Simulation summary

According to r2SCAN on HSE06 geometries, Mg on B's site in h-BN in P63/mmc (at the measured lattice, charge 0, spin 1/2, about C1 symmetry, nucleus: B with 3 N at 1.39 to 1.47 Å, 3.02 Å from the atom with the most spin) has a quadrupole coupling eQVzz/h of ¹¹B of 3.80 MHz and a net spin on the atom (in its Voronoi cell) of -0.001 electrons.